Computed values

| Compound | Symmetry | Theory | Calculated band gap [eV] | observed |
|---|---|---|---|---|
| Cd2P2O7 | P-1 | r²SCAN | 3.6 | - |
| rhombohedral Na$_{4}$CeNp$_{3}$S$_{8}$ | R$\bar{3}$m | HSE | 1.4 | - |
| monoclinic InWO$_{4}$Cl | C2/m | r²SCAN | 4.6 | - |
| tetragonal TeO$_{2}$F$_{2}$ | P4/mmm | HSE | 2.1 | - |
| rhombohedral Cs$_{3}$Ag$_{3}$Bi$_{2}$ | R$\bar{3}$m | HSE | 1.6 | - |
| trigonal ordered ZrTe$_{1.5}$Se$_{0.5}$ | P$\bar{3}$m1 | r2SCAN+rVV10 | 0.0 | - |
| hexagonal Ni$_{2}$Be$_{4}$Si | P6$_{3}$mc | r²SCAN | 0.0 | - |
| PbNb2O6 | R3 | HSE | 4.1 | - |
| K2Pt | Fm-3m | HSE | 2.2 | - |
| monoclinic TaNbIr$_{2}$Ge$_{2}$ | Pm | HSE | 1.4 | - |
| tetragonal Pd$_{2}$Te | I4/mmm | HSE | 0.0 | - |
| β-Fe$_{2}$O$_{3}$ | - | HSE | 3.1 | band gap = 1.9 eV (β) |
| orthorhombic Y$_{3}$IrSi$_{2}$ | Pnma | r²SCAN | 0.0 | - |
| Fr2Cd2O3 | C2/m | HSE | 2.0 | - |
| tetragonal CaPt$_{4}$Au$_{8}$ | I4/mmm | r²SCAN | 0.0 | - |
| Au2Ge3 | P63/mmc | r²SCAN | 0.0 | - |